At the GW (G0W0 from r2SCAN) level, SrB₂S₄ (R3̄) shows a computed lowest direct bandgap of 4.75 eV, a spectral weight of the quasiparticle peak at the VBM of 0.77, a quasiparticle weight at the conduction band minimum of 0.80, a bandgap calculated with spin–orbit coupling (SOC) of 4.75 eV and a computed min. direct gap (incl. SOC) of 4.75 eV.
According to DFT-HSE06, K3ScS3 (C2/m) has a computed lowest direct bandgap of 3.65 eV and a bandgap calculated with spin–orbit coupling (SOC) of 3.65 eV.
According to DFT-HSE06, CH₅SeSBr₃ (P1) has a computed lowest direct bandgap of 0.99 eV and a bandgap calculated with spin–orbit coupling (SOC) of 0.93 eV.
According to DFT-HSE06, Cr₃RbS₃ (P6₃/m) has a computed lowest direct bandgap of 1.87 eV.
At the DFT-HSE06 level, Li4MnW3O12 (P2) shows a computed lowest direct bandgap of 2.97 eV and a bandgap calculated with spin–orbit coupling (SOC) of 2.77 eV.
According to DFT-HSE06, PtAgRbF₆ (P312) has a computed lowest direct bandgap of 4.35 eV, a bandgap calculated with spin–orbit coupling (SOC) of 4.29 eV and a computed min. direct gap (incl. SOC) of 4.32 eV.
At the DFT-HSE06 level, Sr5(BO3)3Cl (C2221) shows a computed lowest direct bandgap of 5.78 eV and a bandgap calculated with spin–orbit coupling (SOC) of 5.66 eV.
At the DFT-r2SCAN level, WIn₂O₆ (P2/c) shows a computed lowest direct bandgap of 3.06 eV and a bandgap calculated with spin–orbit coupling (SOC) of 2.84 eV.